Simulation summary

Formula	Space group	Case	Method	Remark	Result
β-Ga2O3	-	gallium-site lead, on Ga bonded to 6 O at 2.00 Å on average, magnetization 0 μB per cell at charge +1 and 1 μB per cell at charge 0	HISS	one charge is never the lowest (negative U)	configuration-coordinate difference ΔQ between the q = +1 and q = 0 equilibrium geometries 2.47 amu^½ Å; maximum displacement of any atom between the q = +1 and q = 0 geometries 0.19 angstrom
HfZrO4	Pc	Ta on Hf's site next to interstitial H, net spin 1 μB at charge -1 and 0 μB at charge -2, in a metastable form at charge -1	DD-r²SCAN	-	configuration-coordinate difference ΔQ between the q = -1 and q = -2 equilibrium geometries 4.51 amu^½ Å; maximum displacement of any atom between the q = -1 and q = -2 geometries 0.34 angstrom